Simulation summary

Task: estimate the r2SCAN+rVV10 result for LiSrInAs₂ (space group #12).
Answer: mean Bader charge (Li) 0.86 e, mean Bader charge (Sr) 1.47 e, mean Bader charge (In) 0.66 e and mean Bader charge (As) -1.49 e

Q: What does r²SCAN give for Y₂Pt₄Al₃Si (space group #115)?
A: The mean Bader charge (Y) is 1.81 e, the mean Bader charge (Pt) is -2.49 e, the mean Bader charge (Al) is 1.92 e and the mean Bader charge (Si) is 0.58 e.

Q: What does r²SCAN give for CoNi (space group C2)?
A: The mean Bader charge (Co) is 0.12 e and the mean Bader charge (Ni) is -0.12 e.

Q: What does r²SCAN give for ScMnRu (space group Imma)?
A: The mean Bader charge (Sc) is 1.52 e, the mean Bader charge (Mn) is -0.09 e and the mean Bader charge (Ru) is -1.43 e.

Q: What does r²SCAN give for CsK₂LiH₄ (space group #63)?
A: The mean Bader charge (Cs) is 0.76 e, the mean Bader charge (K) is 0.78 e, the mean Bader charge (Li) is 0.87 e and the mean Bader charge (H) is -0.80 e.

Task: estimate the r²SCAN result for Ti₅P₂ (space group #15).
Answer: mean Bader charge (Ti) 0.89 e and mean Bader charge (P) -2.22 e

Task: estimate the r²SCAN result for Li₃CeY₂Se₆ (space group #12).
Answer: mean Bader charge (Li) 0.91 e, mean Bader charge (Ce) 1.79 e, mean Bader charge (Y) 1.96 e and mean Bader charge (Se) -1.41 e

Task: estimate the r²SCAN result for RaAc₂F₈ (space group #12).
Answer: mean Bader charge (Ra) 1.79 e, mean Bader charge (Ac) 2.48 e and mean Bader charge (F) -0.84 e

Task: estimate the r²SCAN result for ilmenite LiNbO₃.
Answer: mean Bader charge (Li) 0.92 e, mean Bader charge (Nb) 2.80 e and mean Bader charge (O) -1.24 e

Task: estimate the r²SCAN result for Li₄Pd₂TlGe (space group #115).
Answer: mean Bader charge (Li) 0.85 e, mean Bader charge (Pd) -1.11 e, mean Bader charge (Tl) -0.67 e and mean Bader charge (Ge) -0.53 e

Q: What does r2SCAN+rVV10 give for β-K₂Te₂ (space group #194)?
A: The mean Bader charge (K) is 0.79 e and the mean Bader charge (Te) is -0.79 e.

Q: What does r2SCAN+U give for Na5NpO4 (space group C2/m)?
A: The mean Bader charge (Na) is 0.76 e, the mean Bader charge (Np) is 2.37 e and the mean Bader charge (O) is -1.46 e.

Q: What does r2SCAN+rVV10 give for Sc₃BiSb₂ (space group #15)?
A: The mean Bader charge (Sc) is 1.57 e, the mean Bader charge (Bi) is -1.48 e and the mean Bader charge (Sb) is -1.61 e.

Q: What does r²SCAN give for Mn₂NiZn (space group #99)?
A: The mean Bader charge (Mn) is 0.31 e, the mean Bader charge (Ni) is -0.50 e and the mean Bader charge (Zn) is -0.13 e.

Q: What does r²SCAN give for Sr₅Al₂Bi (space group #140)?
A: The mean Bader charge (Sr) is 1.22 e, the mean Bader charge (Al) is -1.87 e and the mean Bader charge (Bi) is -2.24 e.

Q: What does r2SCAN+rVV10 give for Cs₃LaAc₂Te₆ (space group #12)?
A: The mean Bader charge (Cs) is 0.76 e, the mean Bader charge (La) is 1.78 e, the mean Bader charge (Ac) is 1.92 e and the mean Bader charge (Te) is -1.32 e.

Task: estimate the r²SCAN result for Mn2ZnC (space group P63/mmc).
Answer: mean Bader charge (Mn) 0.82 e, mean Bader charge (Zn) -0.27 e and mean Bader charge (C) -1.38 e

Task: estimate the r²SCAN result for Sc2N (space group R-3m).
Answer: mean Bader charge (N) -2.08 e

Task: estimate the r²SCAN result for BiGa₂AlS₆ (space group #15).
Answer: mean Bader charge (Bi) 1.45 e, mean Bader charge (Ga) 1.35 e, mean Bader charge (Al) 2.33 e and mean Bader charge (S) -1.08 e

Task: estimate the r²SCAN result for Ba₈AgAu₂N (space group #65).
Answer: mean Bader charge (Ba) 0.87 e, mean Bader charge (Ag) -1.72 e, mean Bader charge (Au) -1.67 e and mean Bader charge (N) -1.90 e

Task: estimate the r²SCAN result for Lu₃Ni₆Si₂ (space group #229).
Answer: mean Bader charge (Lu) 1.45 e, mean Bader charge (Ni) -0.57 e and mean Bader charge (Si) -0.38 e

Task: estimate the r²SCAN result for LaZn₃P₃ (space group #62).
Answer: mean Bader charge (La) 1.74 e, mean Bader charge (Zn) 0.62 e and mean Bader charge (P) -1.20 e

Task: estimate the r²SCAN result for CaRh₅As₂ (space group #71).
Answer: mean Bader charge (Ca) 1.44 e, mean Bader charge (Rh) -0.28 e and mean Bader charge (As) -0.01 e

Task: estimate the r²SCAN result for SrCu2(BO3)2 (space group I4/mcm).
Answer: mean Bader charge (Sr) 1.69 e, mean Bader charge (Cu) 1.17 e, mean Bader charge (B) 2.41 e and mean Bader charge (O) -1.47 e